Calculated properties

Ba5SrPd4 in C2/m / r2SCAN / n(Ba 5p) per atom summed over filled states 6.0 / DOS-weighted average of E − E_F over occupied Ba 5p states -14.19 eV / n(Pd 4d) per atom summed over filled states 9.7 / DOS-weighted average of E − E_F over occupied Pd 4d states -2.74 eV